DFT results

Formula, System, Theory, Remark, Absolute value of the change in the vacuum potential jump on dopant incorporation [eV]
M-phase (P21/c) ZrO2 (-111) film with 6 layers of metal ions and vacuum on both sides, "2 × H2O on each surface, 2 Y replacing Zr with 1 O vacancy per 44 Å², dopants in the midplane layers", PBEsol on r²SCAN+rVV10 geometries, not checked against measurements; sensitive to the arrangement of H, 0.39